DFT results

r2SCAN+rVV10 run on Tl2SnBr6 (space group Fm-3m) finished: ΔH_f = -0.89 eV atom⁻¹
r²SCAN run on B19 Co3 Fe4 Mn13 (space group P1) finished: ΔH_f = -0.37 eV atom⁻¹
r2SCAN+D4 run on I2 N2 Nb1 Y1 (space group C2/m) finished: ΔH_f = -1.43 eV atom⁻¹
r2SCAN+rVV10 run on Mo1 Se3 Si1 (space group P-1) finished: ΔH_f = -0.48 eV atom⁻¹
r²SCAN run on Ba4 Cd3 O4 S3 (space group P63mc) finished: ΔH_f = -2.00 eV atom⁻¹
r²SCAN run on Ag1 La1 Mg2 (space group R-3m) finished: ΔH_f = -0.19 eV atom⁻¹
r²SCAN run on Bi1 Ga1 Ir1 O6 (space group P312) finished: ΔH_f = -1.25 eV atom⁻¹
r²SCAN run on Re3 Ta1 (space group P63/mmc), NSP calculation finished: ΔH_f = 0.12 eV atom⁻¹